compound & space group & case & method & mean nearest-neighbour distance [Å] & smallest first-neighbour distance of hafnium [Å] & largest Hf–ligand distance in the first coordination shell [Å] \\
\hline
ordered Hf0.25Zr0.5Ti0.25O2 & C222, No. 21 & [100] axis strained by -3%, remaining dimensions unchanged & r2SCAN & 1.987 & 2.043 & 2.070 \\